Compound & Space group & System & measured & Functional & Result \\
\hline
KPrTe$_{4}$(100) surface & P4/nbm, #125 & film 10.2 angstroms in thickness & - & GAM & net magnetic moment 0.34 μB per atom \\
NbRh(100) surface & Pmma, #51 & film 6.8 angstroms in thickness & bulk NbRh (phase not stated): band gap = 0 eV (a metal, no gap) & DFT (PBEsol) & calculated band gap 0.00 eV \\